First-principles data

Compound & Space group & Method & Result \\
\hline
Ba$_4$Zn$_5$As$_4$O$_3$ & I$\bar{4}$m2, no. 119 & r²SCAN+rVV10 & calculated bandgap energy 0.46 eV \\
LaYB2O6 & P-1 & r²SCAN & theoretical density 4.89 g cm⁻³; decomposition energy (negative if stable) 29 meV per atom; cohesive energy E$_c$ 7.05 eV/atom \\